Task: estimate the r2SCAN+rVV10 result for the reaction W-O + NH3 → W-NH2 + H-O of one molecule with one W-O bond in amorphous-phase WO3 (at one 1.69 Å bond picked as typical, with the attacked W bonded to 6 O, and the leaving O to 1 W) (remark: barely checked against measurements; a learned potential made the glass; its cells are open ones, with large voids; probably about 0.2 eV too low, to judge by coupled cluster on molecules; the search is unsure in glasses with a metal; the attacked bond doesn't fully break).
Answer: ETS (vs. free gas + empty glass) 0.87 eV

Task: estimate the r2SCAN on r2SCAN+rVV10 geometries result for the reaction Si-O + HBr → Si-Br + H-O of one molecule with one Si-O bond in H-free amorphous silicon oxycarbide with 9 at.% C (Si42C10O64 model) (at one 1.66 Å bond picked as typical, with the attacked Si bonded to 3 O and 1 C, and the leaving O to 2 Si at an angle of 129° to the bond) (remark: barely checked against measurements; the glass is a bond-switching model; probably about 0.2 eV too low, to judge by coupled cluster on molecules; the attacked bond doesn't fully break).
Answer: ETS (vs. free gas + empty glass) 2.08 eV and activation barrier ΔE‡ referenced to the molecule's most stable precursor state at the bond 2.14 eV